Computed values

With SevenNet-l3i5 (machine-learned potential), we obtain for Rh2ZnIn2 [P4/mbm] an E_f of -0.38 eV/atom. Calculations on the gold rhodium oxide AuRhO2 [P63/mmc] with DFT-HSE06 (remark: doubtful: two programs disagree under PBEsol) yield an E_f of -0.62 eV/atom. Calculations on the scandium copper telluride Sc6CuTe2 [P-62m] with DFT (LDA) (remark: doubtful: it includes the strain energy of another functional's geometry) yield an E_f of -0.67 eV/atom. With SevenNet-0 (machine-learned potential), we obtain for C3HfSi2 [P3m1] an E_f of -0.20 eV/atom.